GGA-PBEsol predicts that KZnLaH6 (P3m1) (+3% shear strain between [0001] and [1-100]) has a calculated band gap of 1.32 eV.
HSE predicts that Mg2SSe (Ima2) has a calculated band gap of 3.67 eV.
HSE predicts that ZrPtSn (F-43m) has a calculated band gap of 1.35 eV.
vdW-DF2 gives diamond (C) a calculated band gap of 4.49 eV. Measurements on it find a band gap of 5.5 eV (diamond, bulk).
GW (G₀W₀@PBE) predicts that half-Heusler TiCoSb (+2.4% uniaxial deformation along [110]) has a calculated band gap of 1.36 eV.
GGA-PBEsol predicts that Br1 Cl2 K3 (P6̄m2) (25% unlike-species pairs, P6̄m2 ordering) has a calculated band gap of 4.25 eV.
PBE0@PBE gives Ge1 O8 Si2 Zr1 (P2/m) (biaxially strained by -2% in the (100) plane) a calculated band gap of 4.11 eV.
GGA-PBE gives magnesite (MgCO₃) (biaxially strained by +1.5% in the (112̄0) plane) a calculated band gap of 4.91 eV.
HSE06+D3(BJ) predicts that Cd1 O2 Zn1 (P3m1) (biaxially strained by -2.25% in the (0001) plane) has a calculated band gap of 1.08 eV.
B3PW91 gives sphalerite ZnSe a calculated band gap of 2.54 eV. Experimentally, it has a band gap of 2.67 eV (cubic, 300 K).
HSE06@PBE gives Br1 F3 (Cmc2₁) (biaxially strained by +1% in the (001) plane) a calculated band gap of 3.76 eV.
HSE gives Ge2 Sb1 Sc1 Se5 (P3m1) (-3% uniaxial deformation along [11̄00]) a calculated band gap of 0.64 eV.
DFT-LDA predicts that Mg1 O2 Zn1 (I4̄2d) (biaxially strained by +1% in the (100) plane) has a calculated band gap of 1.96 eV. Experiment gives Mg0.5Zn0.5O (alloy) a band gap of 4.5 eV (film).
GGA-PBEsol gives Ag1 H8 Li2 N4 Na1 (C2) (+3.6% uniaxial deformation along [001]) a calculated band gap of 2.21 eV.
GGA-PBEsol predicts that Cd1 Na4 Tl3 (P4̄m2) (biaxially strained by -2% in the (100) plane) has a calculated band gap of 0.00 eV.
r²SCAN predicts that Ag1 Au3 Sn4 (R3) (biaxially strained by +1% in the (0001) plane) has a calculated band gap of 0.00 eV.